Computed values

1. tetragonal Ge2Mn2Na (space group I4/mmm): DFT-r2SCAN energy above competing phases 26 meV/atom, states at Fermi level 0.43 per eV per atom
2. triclinic vanadium(III) oxyfluoride (space group P-1): r2SCAN+U energy above competing phases 53 meV/atom
3. CaBiFeB2O7 (space group Cmm2): DFT-r2SCAN (remark: with spin-orbit coupling) energy above competing phases 42 meV/atom
4. HfRu5Cu2 (space group Pma2): DFT-r2SCAN energy above competing phases 72 meV/atom, states at Fermi level 0.56 per eV per atom
5. monoclinic Mo2N5Y (space group C2/c): r2SCAN+rVV10 energy above competing phases -92 meV/atom
6. trigonal BaKLaO9ReTi2 (space group P3m1): r2SCAN+U energy above competing phases 47 meV/atom
7. tetragonal MnO4Rh (space group I4_1md): DFT-r2SCAN energy above competing phases 22 meV/atom
8. monoclinic Si3V2Zn (space group C2): DFT-r2SCAN energy above competing phases 59 meV/atom, states at Fermi level 0.49 per eV per atom